[DFT-r2SCAN] CdS4SiTl2 [I-42m]: second-order elastic constant C13 = 17.21 GPa, second-order elastic constant C33 = 99.62 GPa, second-order elastic constant C44 = 7.20 GPa, VRH Poisson's ratio = 0.338, longitudinal sound velocity v_l (polycrystalline) = 2.960 km s⁻¹, polycrystalline transverse sound velocity = 1.464 km s⁻¹
[DFT-PBEsol] GeMn2Rh3 [P63/mmc] (remark: not the ground state): second-order elastic constant C13 = 125.4 GPa, second-order elastic constant C33 = 322.5 GPa, second-order elastic constant C44 = 36.97 GPa, maximum local spin moment = 3.943 Bohr magnetons, VRH Poisson's ratio = 0.352, longitudinal sound velocity v_l (polycrystalline) = 5.287 km s⁻¹